Calculated properties

When Ta2SeS4 (C2/m) is calculated with MACE-MPA-0 (machine-learned potential) (remark: doubtful: it includes the strain energy of another functional's geometry), the enthalpy of mixing ΔH_mix from the C2/m end members Ta2S5 and Ta2Se5 is 22.44 meV atom⁻¹.